First-principles data

With r2SCAN+rVV10, we obtain for antipolar o-Hf0.5Zr0.5O2 (Pbca) with 3.12% Ba cation substitution compensated by 1.56% vacancies on the O sublattice (in-plane cell vectors of the polar phase's (001) plane scaled by +2% biaxial strain, own orientation of lowest energy, one special quasi-random Zr16Hf15BaO63 cell) an effective coordination number of Ba of 7.4, a mean interatomic distance from Ba to its bonded neighbors of 2.648 angstrom, an effective coordination number of Hf of 6.6, a mean interatomic distance from Hf to its bonded neighbors of 2.139 angstrom, an effective coordination number of Zr of 6.6 and a mean interatomic distance from Zr to its bonded neighbors of 2.157 angstrom.